In<sub>3</sub>AlSb<sub>4</sub> (C2/c); r2SCAN (remark: doubtful: it includes the strain energy of another functional's geometry); energy measured from that of the C2/m ordering with an unlike-pair fraction of 42% 7.282 meV per atom